Calculated properties

When the (100) facet of Zn5Se3Te2 (Imm2, orthorhombic) (6.2 Å film) is calculated with HSE06@PBE, the computed smallest direct gap is 2.729 eV. We ran HSE06@PBE on Ca4CTeI2 (C2/m, monoclinic) and found that its computed smallest direct gap is 1.837 eV. When the (110) surface of GeSiO4 (C2221) (15.0 Å film) is calculated with WC, the computed smallest direct gap is 4.011 eV. We ran PBE0@PBE on a sheet of W2SSe3 (P2/m) (1 layer) and found that its computed smallest direct gap is 2.878 eV.